| compound | symmetry | case | theory | remark | result |
|---|---|---|---|---|---|
| Al₂Cu₃Zn₃Ca₄ | #6 | - | r2SCAN+D4 | - | volume per atom 18.7 Å3/atom |
| ordered W₀.₆Mo₀.₄ | #69 | (010) surface, 8.9 Å film | r2SCAN+rVV10 | doubtful | DOS within ~0.2 eV of EF 0.781 states/eV per atom |
| B2 CoGa | Pm-3m | Na substituting for Ga, 1 in 16 | PET-OMat-S (machine-learned potential) | - | substitutional energy 2.04 eV |
| beta-Sr₂GeN₂ | - | (110) surface, 9.7 Å film | rev-vdW-DF2 | - | ionization energy 2.84 eV |
| BiScO₃ | #62 | - | r²SCAN | - | enthalpy of formation -2.54 eV/atom |
| MoNbS₄ | #8 | two-dimensional structure, 2 layers | DFT-LDA | - | cleavage energy 0.35 J m⁻² |
| HfRhSn | P-62c | neutral Rh vacancy (10-fold site), 36-atom cell, from the pure elements | AM05 | doubtful: it includes the strain energy of another functional's geometry | ΔEf 2.88 eV |
| FeZn2 | I41/amd | (001) surface, 5.4 Å film | HSE | - | DOS within ~0.2 eV of EF 0.257 states/eV per atom; spin polarisation near the Fermi level -2.10 %; highest spin moment of any atom 2.918 Bohr magnetons |
| NiPt₅ | #65 | (010) surface, 5.8 Å film | PBEsol+DMFT | - | largest lasting magnetic moment of any d shell in the paramagnetic regime 0.564 Bohr magnetons; largest instantaneous d-shell magnetic moment 1.058 Bohr magnetons; quasi-particle mass in units of the bare band mass 1.437 |
| Cs2InCrI2Cl4 | I4/mmm | - | HSE | - | total magnetic moment per atom 0.30 μ_B/atom |
| CoPtNi2Al2 | P4mm | - | GGA-PBEsol | - | theoretical electronic band gap 0.00 eV |
| LuBiO4 | P21/c | (100) surface, 7.6 Å film | r²SCAN | - | ionization energy 5.89 eV |